Formula	Symmetry	Method	Remark	Magnetic moment [μB/atom]
As2I12Mg3	P2/m, #10	hybrid DFT (HSE06)	-	0.00
Fe2RuS6	P-3, #147	r2SCAN+rVV10	-	0.00
SrIr2O6	C2/m	DFT (r2SCAN)	-	0.00
MnFeRh2	P4/mmm	DFT (r2SCAN)	-	2.29
BBeCCaN	P4/mbm, #127	DFT (r2SCAN)	-	0.00
Al10Fe21Ta9	P4/mmm, #123	DFT (r2SCAN)	the magnetic order is undecided	0.22
CdGeS	Pmn2_1, #31	r2SCAN+rVV10	-	0.00
Pd2AgAu2	Cmmm	DFT (r2SCAN)	-	0.00